Simulation summary

According to r2SCAN+U, Ca6MoO8 (I4/mmm) has a net magnetization of 0.00 μB per atom. At the r2SCAN+U level, barium copper niobate (C2/m, no. 12) shows a net magnetization of 0.00 μB per atom. According to r2SCAN, K2EuSi4O10 (P-1, no. 2) has a net magnetization of 0.00 μB per atom. According to r2SCAN, Ni3Pt (Cmcm, no. 63) has a net magnetization of 0.66 μB per atom. When Ni0.75Pt0.25 (alloy) is measured, the saturation moment per atom is 0.44 μB.